Calculated properties

| formula | space group | case | measured | functional | remark | result |
|---|---|---|---|---|---|---|
| MgGaAl2 | P4/mmm, No. 123 | - | - | r²SCAN | - | average volume per atom 17.2 Å^3/atom |
| BaThSc2Ge2N | P4/nmm, No. 129 | - | - | r²SCAN | - | average volume per atom 23.0 Å^3/atom |
| GaAlN2 | I-42d | - | - | HSE06 | - | HSE06 bulk modulus 205 GPa; shear modulus (HSE06) 122 GPa; HSE06 Young's modulus 305 GPa |
| NbGe2 | P6222, No. 180 | H_i | - | revTPSS | - | change in total cell magnetisation on addition of one hydrogen atom 0.00 μB |
| Cu3Ga | P63/mmc, No. 194 | - | - | r²SCAN | - | net spin moment 0.00 μB per atom |
| KBa2BiI2 | P-3m1, No. 164 | - | - | HSE06 | - | calculated minimum vertical gap between the valence and conduction bands 1.72 eV; calculated energy gap including spin-orbit interaction 1.20 eV |
| RaIrAl4 | Pmma, No. 51 | compare: mixture | - | RPBE | - | RPBE equilibrium volume 23.26 Å^3/atom; E_form (GGA-RPBE) -0.458 eV atom⁻¹ |
| CsLa4Ni9ZnGe10 | I-4m2, No. 119 | - | - | r²SCAN | - | density 7.08 g/cm³; energy relative to the most stable decomposition products 50 meV/atom; atomisation energy per atom 4.51 eV atom⁻¹; electronic DOS g(EF) 0.73 per eV per atom |
| Ca6N2Te3 | R-3c | (32-54) surface | - | r²SCAN+rVV10 | - | surface energy γ 0.87 J/m^2 |
| Pr3RhTe4 | R3m, No. 160 | - | - | HSE06 | 4f levels left out | calculated minimum vertical gap between the valence and conduction bands 0.58 eV; calculated energy gap including spin-orbit interaction 0.38 eV |
| (112)-oriented PaPt5Al surface | P4/mmm, No. 123 | - | - | r²SCAN | - | surface energy γ 1.57 J/m^2 |
| CuCdScS3 | R3m, No. 160 | - | - | r²SCAN | - | formation enthalpy -1.21 eV atom⁻¹ |
| Mg11RuW12O48 | P2, No. 3 | no spin | - | r²SCANh | - | calculated band gap 1.87 eV |
| LaFe4P12 | Im-3 | - | - | r²SCAN | - | net spin moment 0.00 μB per atom |
| InGaO3 | R3m, No. 160 | - | - | the study of doping limits (r²SCAN, against HSE06's band edges) | - | n-type doping limit (E_CBM − EF) -1.74 eV; p-type doping limit above the VBM 1.14 eV |
| B5CN4 | Pmma, No. 51 | - | - | r²SCAN | - | net spin moment 0.00 μB per atom |
| CsOH | Cmc21, No. 36 | - | CsOH (II): formation enthalpy -407 kJ/mol | r²SCAN | - | formation enthalpy -1.41 eV atom⁻¹ |
| Zn22Be3S24 | P1, No. 1 | - | - | r²SCAN | - | formation enthalpy -0.94 eV atom⁻¹ |
| Ba2SrIn2O6 | I4/mmm | no spin | - | HSE06 | - | calculated band gap 2.25 eV |
| NiTe3 | C2/m, No. 12 | - | - | r²SCAN+rVV10 | - | compression modulus 43 GPa |
| (20-1)-oriented Y4Ga2O9 surface | P21/c, No. 14 | - | - | r²SCAN | - | E_vac − E_VBM 5.52 eV |
| LiHg2GaTe4 | I-4, No. 82 | Vac_Hg[0] | - | r²SCAN+rVV10 | - | ΔM_tot per vacancy 0.00 μB |
| KNaGa2O4 | C2, No. 5 | - | - | HSE06 | - | net spin moment 0.00 μB per atom |
| La2ThTe5 | Pnma | - | - | r²SCAN | - | density 7.00 g/cm³; energy relative to the most stable decomposition products -26 meV/atom; atomisation energy per atom 4.88 eV atom⁻¹ |